First-principles data

Hf2ZrN (space group P63/mmc), (10-13) surface / r2SCAN meta-GGA / surface energy per unit area 1.84 J/m^2
scheelite-type CaZnF4 / r2SCAN meta-GGA / compression modulus 78 GPa
MnIr2 (space group Immm) / r2SCAN, with independent particles / imaginary part of the film's refractive index at 193 nm 2.07 / index of refraction of the film at 193 nm 1.09 / film thickness required to reach an optical density of 3 at 193 nm 54 nm
CuInTeS (space group I212121), (110) surface / r2SCAN meta-GGA / surface energy per unit area 0.36 J/m^2
Pd5Se4 (space group P2_1/c), (001) facet / r2SCAN meta-GGA / workfunction 5.31 eV
CaRuO4 (space group P-1) / r2SCAN meta-GGA / average volume per atom 12.8 Å³/atom
AgAlTeS (space group Cc) / r2SCANh / static dielectric constant 8.5
CuRh2Te4 (space group Fd-3m) / r2SCAN meta-GGA / total magnetic moment per atom 0.00 Bohr magnetons per atom